{"compound": "low-density amorphous InGaZnO4 (5.24 g/cm³)", "system": "O atom (bonded to 1 In and 2 Zn; 3.76 Å from the defect) at interstitial H (charge -1; as H on metal; nearest metals In at 1.8 Å, In at 1.9 Å, Zn at 2.6 Å, Ga at 2.8 Å and In at 3.4 Å)", "method": "DFT-r2SCAN", "remark": "such values missed their lab check; a learned potential made the glass; usually not the lowest form at this charge; includes a lasting rearrangement of the glass", "oxygen-17 quadrupolar coupling C_Q [MHz]": 2.25, "quadrupolar asymmetry": 0.40}